formula & symmetry & functional & result \\
\hline
K$_3$As$_{11}$ & Pbcn, orthorhombic & r2SCAN+rVV10 & shortest As–As distance 2.39 Å; first-neighbor distance r(K–As) 3.30 Å \\
Sr7Bi3N2 & Cmmm & r2SCAN+rVV10 & first-neighbor distance r(Sr–N) 2.55 Å; first-neighbor distance r(Sr–Bi) 3.50 Å \\
AgMg(SO$_4$)$_2$ & P$\bar{1}$, triclinic & r²SCAN & first-neighbor distance r(S–O) 1.46 Å; first-neighbor distance r(Mg–O) 2.01 Å; first-neighbor distance r(Ag–O) 2.08 Å \\
CrH16C8O2Br2 & P-1 & r2SCAN+rVV10 & first-neighbor distance r(H–C) 1.09 Å; first-neighbor distance r(C–O) 1.45 Å; first-neighbor distance r(Cr–O) 2.06 Å; first-neighbor distance r(Cr–Br) 2.56 Å \\
Ga$_2$Sn & I4/mmm, tetragonal & r²SCAN & shortest Ga–Ga distance 2.85 Å; first-neighbor distance r(Ga–Sn) 3.15 Å \\
Fe$_3$Ni$_4$Pd & Pmma, orthorhombic & r²SCAN & shortest Ni–Ni distance 2.47 Å; first-neighbor distance r(Fe–Ni) 2.49 Å; first-neighbor distance r(Ni–Pd) 2.55 Å \\
La3Zn4Si4 & Immm & r²SCAN & shortest Si–Si distance 2.38 Å; first-neighbor distance r(Zn–Si) 2.41 Å; first-neighbor distance r(La–Zn) 3.20 Å; first-neighbor distance r(La–Si) 3.24 Å \\
silver phosphate & Pmn2$_1$, orthorhombic & r²SCAN & first-neighbor distance r(P–O) 1.54 Å; first-neighbor distance r(Ag–O) 2.29 Å \\
Ag$_6$Zn$_6$Bi & Immm, orthorhombic & r²SCAN & shortest Zn–Zn distance 2.59 Å; first-neighbor distance r(Ag–Zn) 2.71 Å; shortest Ag–Ag distance 2.74 Å; first-neighbor distance r(Ag–Bi) 3.15 Å \\
CsAgPdBr6 & P312 & r2SCAN+rVV10 & first-neighbor distance r(Pd–Br) 2.49 Å; first-neighbor distance r(Ag–Br) 2.81 Å; first-neighbor distance r(Cs–Br) 3.55 Å \\
V$_6$O$_7$F$_5$ & P1, triclinic & r2SCAN+U & first-neighbor distance r(V–O) 1.75 Å; first-neighbor distance r(V–F) 2.01 Å \\
CaY3Pt2 & Pmc21 & r²SCAN & first-neighbor distance r(Y–Pt) 2.85 Å; first-neighbor distance r(Ca–Pt) 2.94 Å \\
Fe6Co & R-3m & r²SCAN & shortest Fe–Fe distance 2.42 Å; first-neighbor distance r(Fe–Co) 2.45 Å \\
LiMnAlF$_6$ & P$\bar{3}$1c, trigonal & r2SCAN+U & first-neighbor distance r(Al–F) 1.81 Å; first-neighbor distance r(Li–F) 1.98 Å; first-neighbor distance r(Mn–F) 2.14 Å \\
Ag$_6$Au & R$\bar{3}$m, rhombohedral & r²SCAN & shortest Ag–Ag distance 2.82 Å; first-neighbor distance r(Ag–Au) 2.83 Å \\
MgPd$_2$In$_4$ & R$\bar{3}$m, rhombohedral & r²SCAN & first-neighbor distance r(Mg–Pd) 2.69 Å; first-neighbor distance r(Pd–In) 2.75 Å \\
Fe2VBr8 & C2/m & r2SCAN+U+rVV10 & first-neighbor distance r(Fe–Br) 2.30 Å; first-neighbor distance r(V–Br) 2.61 Å \\
Ag$_2$BiGeTe$_4$ & I$\bar{4}$2m, tetragonal & r2SCAN+rVV10 & first-neighbor distance r(Ge–Te) 2.63 Å; first-neighbor distance r(Ag–Te) 2.79 Å; first-neighbor distance r(Bi–Te) 3.06 Å \\
TlTbW$_2$O$_8$ & C2/c, monoclinic & r²SCAN & first-neighbor distance r(W–O) 1.78 Å; first-neighbor distance r(Tb–O) 2.30 Å; first-neighbor distance r(Tl–O) 2.80 Å \\
Sr$_2$ScZrO$_6$ & P2$_1$/c, monoclinic & r²SCAN & first-neighbor distance r(Sc–O) 2.09 Å; first-neighbor distance r(Zr–O) 2.09 Å; first-neighbor distance r(Sr–O) 2.54 Å \\
Li$_3$TmBi$_2$Se$_6$ & C2/m, monoclinic & r²SCAN & first-neighbor distance r(Li–Se) 2.81 Å; first-neighbor distance r(Tm–Se) 2.84 Å; first-neighbor distance r(Bi–Se) 2.92 Å \\
niobium disulfide & P6$_3$/mmc, hexagonal & r2SCAN+rVV10 & first-neighbor distance r(Nb–S) 2.47 Å \\
lithium niobate & Amm2, orthorhombic & r²SCAN & first-neighbor distance r(Nb–O) 1.79 Å; first-neighbor distance r(Li–O) 2.02 Å \\
ScNbNi$_{14}$ & P4/mmm, tetragonal & r²SCAN & shortest Ni–Ni distance 2.45 Å; first-neighbor distance r(Nb–Ni) 2.53 Å; first-neighbor distance r(Sc–Ni) 2.53 Å \\